First-principles data

We ran r²SCAN+D3(BJ) on an isolated sheet of Ge2CO2 in I-4m2 (1 layer) and found that its CBM depth below vacuum is 5.55 eV. We ran HSE06@PBE on the (110) facet of lithium iodide (LiI) in Fm-3m (6.4 Å film) and found that its CBM depth below vacuum is 2.09 eV. Measurements on LiI (Fm-3m) find an electron affinity of 1.4 eV. We ran PBE on the (001) surface of rock-salt GaN in Fm-3m (12.7 Å film) and found that its CBM depth below vacuum is 4.41 eV. Experiment gives GaN (P63mc) an electron affinity of 4.11 eV (n-type). When an isolated sheet of 2H-tungsten(IV) telluride (1 layer) is calculated with SCAN, the CBM depth below vacuum is 3.59 eV.